DFT results

formula & symmetry & functional & remark & m$_{h}$* (harmonic average over directions) [m₀] \\
\hline
Li$_{3}$SbSe$_{2}$S$_{2}$ & Fmm2, No. 42 & r2SCAN meta-GGA & doubtful & 0.762 \\
LuGa3Al2P6 & P3m1 & DFT (PBEsol) & - & 0.357 \\